Simulation summary

| Formula | Space group | Case | Functional | r2SCAN molecular adsorption energy of CO [eV] |
|---|---|---|---|---|
| Ta₄MoC₄ | I4/m | (001) facet | r2SCAN | -2.12 |